Hf_Si near the o-Hf0.5Zr0.5O2(100)/a-SiO2 interface (2.1 Å deep in the a-SiO2 layer measured from interface 2, bonded to 4 O) was studied in HSE06 (remark: one site in one model; this method missed its lab check), where its A_iso(17O) of the atom with the highest spin population, q = +1 equals -44.0 MHz.
Within PBEsol on r2SCAN geometries, interstitial Y in a-C:H (36 at.% H) (charge state +1, averaged over cells) (remark: not checked against measurements; the glass is a bond-switching model; may be too low, as a lower state was found; a lower path may be missing) is found to have a barrier to diffuse 10 Å from its lowest-energy site of 2.48 eV.
Within LDA on r2SCAN+rVV10 geometries, a free-standing (110) film of 6 cation layers cut from tetragonal (P42/nmc) ZrO2 (indexed on a 3.6 × 3.6 × 5.2 Å cell, with 2 × (O added as a peroxide) on each face per 26 Å² cell) (remark: not checked against measurements; it may have no barrier to the lower form; only metastable) is found to have a surface energy γ (mean of both faces, relative to the crystal and free O2 at 0 K) of 1.52 J/m^2, an E_rel w.r.t. monoclinic P21/c bulk and O2(g) at 0 K of 473.0 meV per cation and an abs. face-to-face vacuum-level offset of 0.01 eV.
the F_O defect in a-In-Zn-O (In/Zn = 2/1) (in place of an O atom that was bonded to four In atoms at 2.07, 2.15, 2.23 and 2.52 Å) was studied in HSE06 (relaxed in HSE06) (remark: a learned potential made the glass; not checked against measurements; one site in one model), where its Fermi level, counted upwards from the conduction band minimum, at which the ion takes two electrons and parts into a neutral O vacancy and a distant ion (charge +1) equals 0.57 eV.
one boron atom introduced into the amorphous Ti35Al15N50 structure (avg. over cells, w/o ZPE) was studied in PBEsol on rescaled r2SCAN geometries (remark: not checked against measurements; the glass itself settled at a site, which makes this unsure; a most stable site has a host atom moved to another place, and a lower one may have been missed; a site's energy may be too low, if the glass itself settled; a cell of the glass isn't fully settled; a learned potential made the glass), where its dissolution energy at the most stable site, per atom, with α-rhombohedral B as reference equals -0.73 eV.
Within rev-vdW-DF2, a single Sc-for-Ru substitution in the uppermost atomic plane of Ru(10-10) (remark: this method missed its lab check on pure metals) is found to have a substitutional energy of Sc at the Ru site (μ_Sc and μ_Ru from the pure solids) of -2.02 eV and an E_segr from a like site at 4.6 Å depth to this site (negative if exothermic) of -1.67 eV.
Mo diffusion by exchange with a vacancy in orthorhombic TiSi (space group Pnma) (on the Ti site, paired with a V_Ti, axes b < c < a) was studied in r2SCAN (remark: this method missed its lab check), where its diffusion activation energy at constant vacancy concentration equals 3.62 eV.
Nb diffusion by exchange with a vacancy in hexagonal ZrB2 (space group P6/mmm) (substituting for Zr, as a complex with a vacant Zr site) was studied in PBEsol on r2SCAN geometries (remark: not checked against measurements; may not be converged with the cell's size), where its impurity–vacancy binding energy (positive if attractive) equals 0.34 eV.
a Si dangling bond (backed by three O) near the interface of SiO2 on Si(001) (3.1 Å into the amorphous SiO2 from interface 1, total charge 0, reaction: Si-H → bare Si + H on a nearby anion) was studied in RPBE (remark: one path at one site in one model; the same calculation in HSE06 missed its lab check), where its barrier for the forward reaction equals 3.31 eV, its activation energy for the reverse reaction, E_a,r equals 1.02 eV and its reaction energy equals 2.29 eV.
gaseous LaMe (name: methyllanthanum) was studied in binary-encounter-Bethe (BEB) theory on G0W0 levels//ωB97X-D3(BJ) (remark: not checked against measurements), where its electron-impact TICS at 8 eV equals 2.89 Å², its electron-impact TICS at 10 eV equals 4.73 Å², its electron-impact TICS at 12 eV equals 6.21 Å², its electron-impact TICS at 15 eV equals 7.94 Å², its electron-impact TICS at 20 eV equals 9.91 Å² and its electron-impact TICS at 30 eV equals 11.7 Å².
Within r2SCAN, a Ga atom (bonded to 4 O; 3.89 Å from the defect) at an O vacancy (charge +2; the missing O was bonded to 1 In and 2 Zn; nearest metals Zn at 2.0 Å, In at 2.2 Å, Zn at 2.4 Å, Ga at 2.7 Å and Ga at 2.7 Å) in am-InGaZnO4 (remark: not checked against measurements; a learned potential made the glass; without the cell's charged background, about 0.2 eV higher per unit of positive charge; with the core hole its sign may differ) is found to have an initial-state Ga 1s core-level binding energy shift relative to the Ga average in the defect-free film of 0.24 eV and a ΔE_B(Ga 1s, initial state) with respect to the same site in the defect-free cell of -0.14 eV.
three-step thermal ALD of Ir on Ir(111) (CpIr(ethylene)2 → NH3 → H2) (doses: 10 Pa for 2 s then 100 Pa for 10 s then 100 Pa for 10 s, with 5 s purges) was studied in a mean-field microkinetic model on optB88-vdW//rev-vdW-DF2 (worse than guessing on published processes) (remark: this model missed its lab check; the model has no sink for the precursor's carbon, so any that stays limits growth), where its ALD window lower temperature limit, 50–400 °C scan equals 400 °C.
Within r2SCAN, a Zn atom (bonded to 5 O; 2.91 Å from the defect) at an O vacancy holding one H (charge -1; as H on metal; the missing O was bonded to 2 Ga; nearest metals Ga at 1.9 Å, Ga at 2.3 Å, Zn at 2.6 Å, Ga at 2.9 Å and Zn at 3.0 Å) in amorphous mixed oxide of indium, gallium and zinc in the atomic proportions 1:4:1 (remark: such values missed their lab check; a learned potential made the glass; metals trap two of the electrons, and in HSE06 such forms are almost never as stable as charge +1) is found to have a nuclear quadrupole coupling constant C_Q of ⁶⁷Zn of -12.8 MHz and a η (EFG) of 0.67.
the product complex of the gas-phase reaction Hf(MeCp)2(CH3)2 + Si(NH2)4 → Hf(MeCp)(CH3)2(NH2) + Si(NH2)3(cyclo[C(CH3)CHCHCHCH]) (singlet; second reactant: a molecular model of an amino group; surface modeled: silicon nitride) was studied in ωB97X-D3(BJ), where its molar entropy at 298 K and 1 bar referenced to the isolated reactants equals -198.6 J/(mol K), its Hf–N bond length for the shorter additional bond between the two reactants equals 2.40 angstrom, its Mayer BO (Hf-N, shorter additional reactant–reactant bond) equals 0.43, its d(Hf–N) of the longer extra bond linking the two reactants equals 2.41 angstrom, its Hf-N Mayer bond index for the longer of the additional bonds between the reactant fragments equals 0.46 and its overall charge on the first reactant's atoms by Hirshfeld (stockholder) partitioning equals -0.18 e.
Within HSE06 on r2SCAN geometries, an extra Ba atom in amorphous La2O3 (charge +2, Fermi level at mid-gap, mean over cells' lowest sites) (remark: not checked against measurements; a learned potential made the glass; the glass settled further in some cells) is found to have a solution energy with a gas-phase Ba atom as reference of -4.66 eV.
Within LDA, a perovskite (BaZrO3)_8 cell with Bi occupying 1 and Na occupying 1 of the Ba positions (configuration: lowest-energy found, stress: none, space group: Pm, axes: pseudocubic (a ≤ b ≤ c)) (remark: not checked against measurements) is found to have an a of 4.116 angstrom, a unit-cell dimension b of 4.140 angstrom, a length of lattice vector c of 4.151 angstrom, a formula unit volume V_fu of 70.73 Å3, an average M–X–M angle between connected octahedra of 167.9 degrees and a max. cell-angle deviation from 90° of 0.2 degrees.
Within DD-r2SCAN, the Hf_Si–Si_N complex in beta-Si3N4 (space group P63/m) (minimum-energy configuration at every charge state) (remark: not checked against measurements) is found to have a relaxation volume of the defect with charge 0 of 14.3 Å3.
Within HSE06 on r2SCAN geometries, an O atom (bonded to 2 In and 1 Ga; 2.65 Å from the defect) at interstitial H (charge -1; as H on metal; nearest metals In at 1.9 Å, In at 1.9 Å, Ga at 2.3 Å, In at 3.2 Å and Ga at 3.3 Å) in non-crystalline In-Ga oxide of metal composition In:Ga = 2:1 (remark: such values missed their lab check; a learned potential made the glass; usually not the lowest form at this charge) is found to have a nuclear quadrupole coupling constant C_Q of ¹⁷O of 4.09 MHz.
the gas-phase dissociation BMe2Ph⁺ → BMe2 + Ph⁺ was studied in ωB97M-V//ωB97X-D3(BJ) (remark: not checked against measurements), where its ΔE_diss(0 K) equals 4.40 eV.
Pt_Mg in MgO (charge 0, spin 1, about Oh symmetry, nucleus: Pt with 6 O at 2.23 Å, part of the defect and with the most spin) was studied in HSE06, where its Voronoi spin population of the atom equals 1.348 electrons, its s contribution to the site's PAW-sphere spin magnetisation equals -0.003 electrons, its PAW-sphere p spin population of the atom equals 0.001 electrons and its d-orbital spin population in the atom's PAW sphere equals 1.363 electrons.
Within r2SCAN, Au on Si's site near the interface of pseudomorphic Si0.75Ge0.25 on Si(001) (2.1 Å deep in Si0.75Ge0.25, measured from interface 1, 4-fold coordinated by Si) (remark: one site in one model) is found to have a U_eff = E(q+1) + E(q−1) − 2E(q) at q = 0 of 0.25 eV and a U_eff = E(q+1) + E(q−1) − 2E(q) at q = -1 of 0.47 eV.
Within LC-ωPBE-D3(BJ)/SMD//B3LYP-D4, the aqueous reaction of HF with SiF3–NHSiH3 (a molecular model of silicon nitride) to cleave the Si–N linkage (microsolvated by 6 extra waters, 1 mol/L etchant, associative route) (remark: this method missed its lab check; ωB97M-V's Si-N barriers are far below those from measured etch rates) is found to have a largest free energy barrier at 25 °C measured from the reactants or any preceding minimum of 41.6 kJ/mol and a log₁₀(k_TST/s⁻¹) per bond (25 °C, [etchant] = 1 M) of 5.5.
The Mg_Ga–F_i complex in GaN (charge -1, spin 1/2, about Cs symmetry, nucleus: F with 1 Mg at 1.85 Å, part of the defect, 2.18 Å from the atom with the most spin) was studied in PBEsol on HSE06 geometries, where its Voronoi spin population of the atom equals 0.093 electrons.
the H interstitial near the Al2O3/4H-SiC(0001) interface (C-face (000-1) 4H-SiC/a-Al2O3 interface 2, 0.4 Å on the Al2O3 side, bonded to 1 C in the +1 state and to 1 C in the -1 state) was studied in HISS (remark: one site in one model; includes a wider rearrangement of the stack; the H stays a proton, with its electrons on the stack's own atoms; the same calculation in HSE06 missed its lab check), where its U_eff = E(q+1) + E(q−1) − 2E(q) at q = 0 equals -3.92 eV.
Within r2SCAN+rVV10 on r2SCAN geometries, the recoil ejection of Br from the surface of clean Cu(110) surface after addition of 5.6 Br/nm² (T = 0 K, cell area A = 0.72 nm², outward recoil ⊥ surface, outermost Br bound to 2 substrate Cu atoms) (remark: the same calculation in r2SCAN missed its lab check on differences between elements' cohesive energies) is found to have a vertical dissociation energy for removing a neutral bromine atom at fixed geometry of 3.57 eV.
HCOOH(ads) → HCO(ads) + OH(ads) on Rh(111) at an acac precoverage of 1.9 nm⁻² (1.57 nm² cell, acac: acetylacetonate) was studied in RPBE//rev-vdW-DF2, where its forward activation barrier from the adsorbed reactant equals 0.67 eV and its reverse barrier referenced to the products adsorbed separately equals 0.32 eV.
An O atom (bonded to 3 In; 3.21 Å from the defect) at an O vacancy with one H 3.3 Å away (charge -1; as H on metal; the missing O was bonded to 3 In; the metals nearest to the vacant site are In at 1.4 Å, In at 1.9 Å, In at 2.3 Å, In at 3.1 Å and In at 3.8 Å) in amorphous In2O3 was studied in HSE06 on r2SCAN geometries (remark: such values missed their lab check; a learned potential made the glass; metals trap two of the electrons, and in HSE06 such forms are almost never as stable as charge +1), where its nuclear quadrupole coupling constant C_Q of ¹⁷O equals 4.92 MHz.
A Ga atom (bonded to 4 O; 3.77 Å from the defect) at interstitial H (charge -1; as H on metal; nearest metals Zn at 1.6 Å, Zn at 1.8 Å, Zn at 3.0 Å, Zn at 3.6 Å and Ga at 3.7 Å) in amorphous mixed oxide of indium, gallium and zinc in the atomic proportions 3:1:2 was studied in r2SCAN (remark: such values missed their lab check; a learned potential made the glass; usually not the lowest form at this charge; includes a lasting rearrangement of the glass), where its ⁷¹Ga quadrupole coupling C_Q (eQV_zz/h) equals 12.0 MHz and its η (EFG) equals 0.32.
The Hf_Al–S_N complex in AlN (charge 0, spin 1, about C3v symmetry, nucleus: Al with 4 N at 1.84 to 1.91 Å, 3.2 Å from the atom with the most spin, mean of 6 alike) was studied in HSE06, where its Voronoi spin population of the atom equals 0.031 electrons, its s contribution to the site's PAW-sphere spin magnetisation equals 0.001 electrons, its PAW-sphere p spin population of the atom equals 0.003 electrons and its d-orbital spin population in the atom's PAW sphere equals 0.004 electrons.
The band of the antisymmetric Hf-Cl stretch of Cl bonded to Hf (one mode per cell) at the reacting site before the step O-HfCl3* + tBuOH → O-HfCl2(OtBu)* + HCl (earlier: HfCl4 binds at O-H and loses Cl as HCl) on α-cristobalite SiO2(101) surface with 4.9 single silanol groups per nm² (cell covering 1.6 square nanometres) was studied in rev-vdW-DF2 (remark: not checked against measurements; less sure, as it couples to atoms that were held), where its out-of-plane IR intensity per cell equals 3.1 km/mol.
Within detailed balance with unit sticking on r2SCAN+rVV10//rev-vdW-DF2, HN(CH3)2 on aluminum-terminated D0₂₃-structured ZrAl3(110) (remark: the same calculation in rev-vdW-DF2 missed its lab check on binding energies) is found to have a log10 k_des (s⁻¹) at 200 °C of 3.3, a log10 k_des (s⁻¹) at 300 °C of 5.6 and a log10 k_des (s⁻¹) at 400 °C of 7.2.
The removal of one surface atom as GaF(g) on GaAs(110) + 1.5 F/nm² (adsorbed on the bare surface) (simulation cell with a 1.35 nm² cross-section parallel to the surface) was studied in HSE06//r2SCAN+rVV10 (remark: not checked against measurements; a rebuilt layer, which a real surface needn't reach; an upper bound), where its lowest removal energy found among the sites, with any ligands supplied by the surface equals 2.24 eV.